Simulation summary

With LAK on r2SCAN geometries, we obtain for an O atom (bonded to 4 In; 2.38 Å from the defect) at an O vacancy holding two H (charge 0; as two H on metals; the missing O was bonded to 4 In; nearest metals In at 2.0 Å, In at 2.2 Å, In at 2.3 Å, In at 2.6 Å and In at 3.7 Å) in amorphous In2O3 (remark: such values missed their lab check; a learned potential made the glass) a ¹⁷O C_Q of -2.88 MHz.

With LAK on r2SCAN geometries, we obtain for an O atom (bonded to 2 In and 2 Zn; 3.90 Å from the defect) at an O vacancy holding two H (charge 0; as two H on metals; the missing O was bonded to 1 In, 2 Ga and 1 Zn; nearest metals Zn at 1.9 Å, Ga at 2.0 Å, In at 2.2 Å, Ga at 3.0 Å and Ga at 3.2 Å) in a-In–Ga–Zn–O with cation ratio In:Ga:Zn = 1:2:1 (remark: such values missed their lab check; a learned potential made the glass; includes a lasting rearrangement of the glass) a ¹⁷O C_Q of -1.70 MHz.

With HSE06 on r2SCAN geometries, we obtain for an O atom (bonded to 1 In and 2 Zn at 1.87 to 2.08 Å) in a-In–Ga–Zn–O with cation ratio In:Ga:Zn = 2:1:2 (defect-free, quenched sample 4) (remark: such values missed their lab check; a learned potential made the glass) a ¹⁷O C_Q of 4.44 MHz.

Calculations on an O atom (bonded to 1 In and 2 Ga; 3.32 Å from the defect) at interstitial H (charge -1; as a hydroxyl; nearest metals Ga at 2.4 Å, Ga at 2.5 Å, Zn at 2.5 Å, Ga at 2.8 Å and In at 2.8 Å) in amorphous InGaZnO4 (cooled at 3 K/ps) with HSE06 on r2SCAN geometries (remark: such values missed their lab check; a learned potential made the glass; the structure isn't a minimum in HSE06; metals trap two of the electrons, and in HSE06 such forms are almost never as stable as charge +1; includes a lasting rearrangement of the glass) yield a ¹⁷O C_Q of 5.31 MHz.